DFT results

Q: What does PET-OMat-S (machine-learned potential) give for GaBP2 (R3m)?
A: The lowest zone-center optical phonon frequency (negative if imaginary) is 125.2 cm-1.